AM05 predicts that MgSiPBi (I2₁2₁2₁) has a volume of 26.3 Å³/atom.